Computed values

We ran DD-RSH-CAM on a P_i center in 2H-tungsten(IV) selenide and found that its nearest-neighbour distance dNN of P (neighbour: Se), charge 0 is 2.08 Å and its nearest-neighbour distance dNN of P (neighbour: Se), charge -1 is 2.05 Å.